At the r2SCAN level, ZrMo2O6 (No. 14) shows an atomic volume of 12 A^3/atom. At the r2SCAN+rVV10 level, BeNiHfS4 (No. 62) shows an atomic volume of 18 A^3/atom.